DFT results

At the MACE-MPA-0 (machine-learned potential) level, tetragonal Y2Zn [I4/mcm] shows a Voigt–Reuss–Hill shear modulus of 15.14 GPa, an E_VRH of 40.69 GPa, an elastic stiffness coefficient c11 of 59.88 GPa, an elastic stiffness coefficient c12 of 49.13 GPa, an elastic stiffness coefficient c13 of 30.38 GPa and an elastic stiffness coefficient c33 of 55.60 GPa.

According to r²SCAN, CdInPTe [R3m] has a Voigt–Reuss–Hill shear modulus of 22.02 GPa, an E_VRH of 57.82 GPa, an elastic stiffness coefficient c11 of 84.77 GPa, an elastic stiffness coefficient c12 of 33.98 GPa and an elastic stiffness coefficient c13 of 31.92 GPa.

At the PET-OMat-S (machine-learned potential) level, hexagonal BaHfAs2 [P63/mmc] shows a Voigt–Reuss–Hill shear modulus of 36.50 GPa, an E_VRH of 91.93 GPa, an elastic stiffness coefficient c11 of 97.81 GPa, an elastic stiffness coefficient c12 of 38.99 GPa, an elastic stiffness coefficient c13 of 46.40 GPa and an elastic stiffness coefficient c33 of 117.6 GPa.

At the PBEsol level, CaInSiH [P3m1] shows a Voigt–Reuss–Hill shear modulus of 33.30 GPa, an E_VRH of 81.62 GPa, an elastic stiffness coefficient c11 of 126.8 GPa, an elastic stiffness coefficient c12 of 43.01 GPa and an elastic stiffness coefficient c13 of 23.11 GPa.

At the MACE-MPA-0 (machine-learned potential) level, tetragonal SrMg2H6 [P4/mmm] shows a Voigt–Reuss–Hill shear modulus of 25.32 GPa, an E_VRH of 62.72 GPa, an elastic stiffness coefficient c11 of 73.69 GPa, an elastic stiffness coefficient c12 of 8.70 GPa, an elastic stiffness coefficient c13 of 29.94 GPa and an elastic stiffness coefficient c33 of 82.35 GPa.

At the PET-MAD-S 1.6 (machine-learned potential) level, tetragonal Rb2ZnCl4 [I4/mmm] shows a Voigt–Reuss–Hill shear modulus of 11.47 GPa, an E_VRH of 29.57 GPa, an elastic stiffness coefficient c11 of 41.72 GPa, an elastic stiffness coefficient c12 of 9.12 GPa, an elastic stiffness coefficient c13 of 16.25 GPa and an elastic stiffness coefficient c33 of 44.90 GPa.

At the PET-MAD-S 1.6 (machine-learned potential) level, orthorhombic BaAlInSe2Te2 [Ama2] shows a Voigt–Reuss–Hill shear modulus of 12.77 GPa, an E_VRH of 32.57 GPa, a maximum zone-centre vibrational frequency of the computational cell of 353.5 cm⁻¹, an excess enthalpy over a mechanical mixture of Cccm BaAl2Se2Te2 and Cccm BaIn2Se2Te2 of 4.396 meV atom⁻¹, a Poisson's ratio (Voigt–Reuss–Hill average) of 0.276 and a longitudinal sound velocity vl (polycrystalline) of 2.934 km/s.

At the PBEsol level, monoclinic Pb2SnF8 [C2/m] shows a Voigt–Reuss–Hill shear modulus of 15.14 GPa, an E_VRH of 41.09 GPa, a Poisson's ratio (Voigt–Reuss–Hill average) of 0.357, a longitudinal sound velocity vl (polycrystalline) of 3.304 km/s and a vt (polycrystal) of 1.559 km/s.

According to PET-MAD-S 1.6 (machine-learned potential), W3Mo5 [P4mm] has a Voigt–Reuss–Hill shear modulus of 104.9 GPa, an E_VRH of 268.3 GPa, an elastic stiffness coefficient c11 of 345.7 GPa, an elastic stiffness coefficient c12 of 129.0 GPa, an elastic stiffness coefficient c13 of 130.9 GPa and an elastic stiffness coefficient c33 of 347.6 GPa.

At the SevenNet-0 (machine-learned potential) level, hexagonal Mo3Co2Ni [P-6m2] shows a Voigt–Reuss–Hill shear modulus of 31.86 GPa, an E_VRH of 91.79 GPa, an elastic stiffness coefficient c11 of 274.1 GPa, an elastic stiffness coefficient c12 of 251.9 GPa, an elastic stiffness coefficient c13 of 216.5 GPa and an elastic stiffness coefficient c33 of 418.6 GPa.

At the rVV10 level, orthorhombic ordered TlOCl0.5I0.25Br0.25 [Fmm2] shows a Voigt–Reuss–Hill shear modulus of 13.72 GPa, an E_VRH of 36.00 GPa, a maximum zone-centre vibrational frequency of the computational cell of 514.0 cm⁻¹, an excess enthalpy over a mechanical mixture of Pmm2 Tl2O2ClBr and Pmm2 Tl2O2ClI of -2.518 meV atom⁻¹ and a Poisson's ratio (Voigt–Reuss–Hill average) of 0.312.

According to PET-OMAD-S (machine-learned potential), rhombohedral ordered In0.5Al2.5N2As [R3] has a Voigt–Reuss–Hill shear modulus of 41.83 GPa, an E_VRH of 110.5 GPa, an elastic stiffness coefficient c11 of 193.2 GPa, an elastic stiffness coefficient c12 of 86.54 GPa, an elastic stiffness coefficient c13 of 53.55 GPa and an elastic stiffness coefficient c33 of 161.4 GPa.

At the SevenNet-0 (machine-learned potential) level, orthorhombic Ca2ZnAsSb [Cmc21] shows a Voigt–Reuss–Hill shear modulus of 14.92 GPa, an E_VRH of 39.66 GPa, a Poisson's ratio (Voigt–Reuss–Hill average) of 0.329, a longitudinal sound velocity vl (polycrystalline) of 3.686 km/s, a vt (polycrystal) of 1.862 km/s and a θD^el of 208.7 K.

At the MACE-MPA-0 (machine-learned potential) level, triclinic ZnTaVO6 [P1] shows a Voigt–Reuss–Hill shear modulus of 24.57 GPa, an E_VRH of 61.56 GPa, a maximum zone-centre vibrational frequency of the computational cell of 961.8 cm⁻¹, a Poisson's ratio (Voigt–Reuss–Hill average) of 0.253, a longitudinal sound velocity vl (polycrystalline) of 4.014 km/s and a vt (polycrystal) of 2.309 km/s.

At the PBEsol level, rhombohedral ordered GaP0.6Sb0.4 [R3m] shows a Voigt–Reuss–Hill shear modulus of 37.82 GPa, an E_VRH of 95.35 GPa, an elastic stiffness coefficient c11 of 119.3 GPa, an elastic stiffness coefficient c12 of 43.46 GPa, an elastic stiffness coefficient c13 of 32.94 GPa and an elastic stiffness coefficient c33 of 140.1 GPa.

According to PBEsol, monoclinic Sr2AgCuSe4 [C2/m] has a Voigt–Reuss–Hill shear modulus of 12.64 GPa, an E_VRH of 34.49 GPa, a Poisson's ratio (Voigt–Reuss–Hill average) of 0.364, a longitudinal sound velocity vl (polycrystalline) of 3.357 km/s, a vt (polycrystal) of 1.550 km/s and a θD^el of 175.2 K.